Computed values

CH<sub>2</sub>CCHC(a) → CHCCHC(a) + H(a) on the Rh(100) facet was studied in RPBE//rev-vdW-DF2, where its activation energy (E<sub>a</sub>) relative to the adsorbed reactant state equals 0.28 eV.
dissociation of adsorbed Ru(acac)2(CO)<sub>2</sub> into Ru(CH<sub>3</sub>C(O)CHC(CH<sub>2</sub>)O)(acac)(CO)<sub>2</sub>* and H* over Ru(0001) at a precoverage of 3.8 NH per nm² (1.59 nm² cell, acac: acetylacetonate) was studied in rev-vdW-DF2 (remark: this method missed its lab check on clean surfaces' barriers), where its activation energy (E<sub>a</sub>) relative to the adsorbed reactant state equals 0.18 eV and its difference in gas-referenced transition-state energy between the covered and clean surfaces (covered − clean) equals 0.70 eV.
the NH(a) → H(a) + N(a) dissociation step on the Ir(100) facet was studied in RPBE//rev-vdW-DF2, where its activation energy (E<sub>a</sub>) relative to the adsorbed reactant state equals 1.09 eV.
the surface reaction SiH(CH<sub>3</sub>)<sub>3</sub>_ads → SiH(CH<sub>3</sub>)<sub>2</sub>_ads + CH<sub>3</sub>_ads on Mo(110) with a Br precoverage of 5.3 × 10¹⁴ atoms/cm² (A = 1.12 nm²) was studied in optB88-vdW//rev-vdW-DF2 (remark: the same calculation in rev-vdW-DF2 missed its lab check on clean surfaces' barriers; the layer rearranges into a higher form than its reference, and a lower one may exist; only an estimate, as no saddle converged), where its activation energy (E<sub>a</sub>) relative to the adsorbed reactant state equals 0.86 eV.
Within r2SCAN+rVV10//rev-vdW-DF2, the reaction AlH(Cp)* → Al(Cp)* + H* on Al/Ru-terminated RuAl(110) (remark: the same calculation in rev-vdW-DF2 missed its lab check; an adsorbate's ring lies on the surface, and has nearly left its metal; the slab's lower magnetic state isn't used; the top lies below the separated reactants or products) is found to have an activation energy (E<sub>a</sub>) relative to the adsorbed reactant state of 0.03 eV.